Relaxed structures from a DFT study of the reaction SiCl4* → SiCl3* + Cl* on Si-terminated Mo3Si(110) precovered with 7.4 Br per nm²

They can include metastable forms and reference structures, such as a clean host or a free molecule. Learned potentials proposed many of the starting structures, and made any amorphous part.

A slab (Br10Mo48Si24), relaxed in rev-vdW-DF2 with the first 32 atoms held:
82
Lattice="11.9807 0 0 -3.9936 11.2955 0 0 0 25" pbc="T T F"
Si 5.99 0 6
Si 9.984 1.412 6
Si 1.997 2.824 6
Si 5.99 4.236 6
Si -1.997 5.648 6
Si 1.997 7.06 6
Si 5.99 8.472 6
Si -1.997 9.884 6
Mo 0.499 0.706 6.865
Mo 3.494 0.706 6.865
Mo -0.499 3.53 6.865
Mo 8.486 3.53 6.865
Mo 4.493 6.354 6.865
Mo 7.488 6.354 6.865
Mo 0.499 9.178 6.865
Mo 3.494 9.178 6.865
Mo 7.987 0.706 7.729
Mo 5.99 2.118 7.729
Mo 3.994 3.53 7.729
Mo 1.997 4.942 7.729
Mo 0 6.354 7.729
Mo -1.997 7.766 7.729
Mo 7.987 9.178 7.729
Mo 5.99 10.589 7.729
Mo 1.498 2.118 8.594
Mo 10.483 2.118 8.594
Mo 6.489 4.942 8.594
Mo 9.485 4.942 8.594
Mo 2.496 7.766 8.594
Mo 5.491 7.766 8.594
Mo -1.498 10.589 8.594
Mo 1.498 10.589 8.594
Si 3.999 1.419 9.448
Si 8.001 2.82 9.425
Si -0.009 4.254 9.416
Si 3.986 5.674 9.443
Si 0.011 8.458 9.421
Si 4.004 9.898 9.418
Si 7.973 11.293 9.447
Si 8.005 7.059 9.461
Mo 6.539 0.782 10.298
Mo 5.443 3.479 10.338
Mo 2.532 3.619 10.279
Mo -2.523 9.128 10.335
Mo 6.55 9.224 10.336
Mo 9.446 0.635 10.38
Mo 1.418 6.259 10.39
Mo -1.42 6.444 10.366
Mo 2.009 0.708 11.12
Mo 0.022 2.14 11.111
Mo 9.985 3.546 11.108
Mo 7.956 4.935 11.104
Mo 4.027 7.778 11.106
Mo 1.997 9.178 11.093
Mo -0.006 10.588 11.14
Mo 5.995 6.355 11.159
Mo 7.518 2.292 12.037
Mo 4.369 10.37 12.038
Mo 4.468 2.071 12.091
Mo 3.609 4.993 12.062
Mo 8.412 7.726 12.081
Mo -0.331 8.009 12.144
Mo 7.619 10.682 12.069
Mo 0.316 4.657 12.192
Si 5.984 0.069 12.688
Si 10.033 1.445 12.734
Si 2.093 2.848 12.654
Si 9.946 5.625 12.663
Si 2.044 7.104 12.671
Si 5.955 4.213 12.885
Si 6.031 8.495 12.859
Si -1.996 9.937 12.865
Br 11.259 0.335 14.533
Br 8.597 2.434 14.46
Br 3.163 6.133 14.48
Br 8.933 6.534 14.55
Br 3.223 10.449 14.523
Br 0.153 7.907 14.636
Br 0.189 4.281 14.714
Br -1.529 10.757 14.986
Br 5.916 8.274 15.146
Br 6.029 4.429 15.18
